At the GAM level, the (100) surface of Hg3ZnSe4 [I-42m] (9.0 Å film) shows an IP of 5.76 eV.

According to HSE06, a sheet of HfSnPtSe6 has an IP of 6.26 eV.

At the HSE06 level, the (100) surface of GeSiC₂ [Ama2, no. 40] (d_slab = 5.3 Å) shows an IP of 5.16 eV.

According to HSE06, the (010) surface of CaBaO₂ [Pnma, no. 62] (d_slab = 3.7 Å) has an IP of 3.07 eV.

At the PBEsol level, the (110) surface of In₂PSb [I-42d, no. 122] (d_slab = 8.8 Å) shows an IP of 4.90 eV.

According to PBEsol, the (11-20) surface of GaInAsSb [P3m1, no. 156] (d_slab = 8.6 Å) has an IP of 4.92 eV.

At the r2SCAN level, the (100) surface of RuPS [P21/c] (10.7 Å film) shows an IP of 5.29 eV.

According to r2SCAN+rVV10, the (100) surface of TlSe-type GaInTe₂ (d_slab = 4.1 Å) has an IP of 5.20 eV.

According to r2SCAN, the (001) surface of CuCd₂P₂O₈ [P-1, no. 2] (d_slab = 19.5 Å) has an IP of 6.63 eV.

At the PBEsol level, the (11-20) surface of Y3C2 [P-3m1] (7.2 Å film) shows an IP of 2.43 eV.

At the HSE06 level, the (001) surface of Ra2PdO3 [Immm] (6.7 Å film) shows an IP of 2.86 eV.

At the LDA level, the (100) surface of CaBa₂S₃ [Immm, no. 71] (d_slab = 8.6 Å) shows an IP of 4.27 eV.

According to r2SCAN, the (11-20) surface of Mg₂STe [R3m, no. 160] (d_slab = 8.5 Å) has an IP of 5.96 eV.

According to HSE06, the (010) surface of Al₄GaAs₂Sb₃ [Cm, no. 8] (d_slab = 4.2 Å) has an IP of 5.72 eV.

At the PBEsol+D3 level, a sheet of rhombohedral InSe (2-layer slab) shows an IP of 5.62 eV.

According to r2SCAN, the (100) surface of Bi₂SSe₂ [Pnma, no. 62] (d_slab = 11.5 Å) has an IP of 5.60 eV.

At the HSE06+D3 level, a sheet of PtSnTiS₆ [R3, no. 146] (number of layers: 1) (remark: doubtful) shows an IP of 7.02 eV.

According to r2SCAN+SOC, the (010) surface of AuCsClF₂ [C2/m, no. 12] (d_slab = 9.8 Å) has an IP of 6.13 eV.

At the HSE06 level, the (010) surface of Zn₂HgCdTe₄ [Cm, no. 8] (d_slab = 11.1 Å) shows an IP of 5.65 eV.

At the r2SCAN level, a sheet of UB₂O₆ shows an IP of 8.25 eV.

According to HSEsol, the (11-20) surface of Al2PSb [R3m] (4.1 Å film) has an IP of 6.01 eV.

According to vdW-DF3-opt1, the (100) surface of BiBaS₂F [P4/nmm, no. 129] (d_slab = 4.2 Å) has an IP of 5.82 eV.

At the r2SCAN+D3(BJ) level, a sheet of ZrS₂Br₂ [P-1, no. 2] (number of layers: 1) shows an IP of 6.43 eV.

At the r2SCAN level, the (110) surface of HgCu₂SiS₂Se₂ [Fmm2, no. 42] (d_slab = 13.9 Å) shows an IP of 5.59 eV.

At the SOGGA level, the (100) surface of Zn₂HgMg₂Se₅ [I-4m2, no. 119] (d_slab = 6.2 Å) shows an IP of 5.35 eV.

At the PBEsol level, the (001) surface of GeSi2 [I41/amd] (12.4 Å film, hydrogen-capped) shows an IP of 4.80 eV.

At the HSE06+D3 level, a sheet of VOF2 [Imm2] (1 layer) shows an IP of 9.05 eV.

At the r2SCAN level, the (10-10) surface of CaSn2Te3 [P-3m1] (15.4 Å film) shows an IP of 4.94 eV.

At the TASK level, the (100) surface of SnPb₂S₃ [Immm, no. 71] (d_slab = 4.1 Å) shows an IP of 4.92 eV.

According to HSE06, the (010) surface of CsPdTe [C2/m] (6.9 Å film) has an IP of 3.94 eV.

At the r2SCAN level, the (110) surface of FeAsTe [P21/c] (8.2 Å film) shows an IP of 4.69 eV.

At the HSE06 level, the (110) surface of AcSCl [F-43m] (22.1 Å film) shows an IP of 5.62 eV.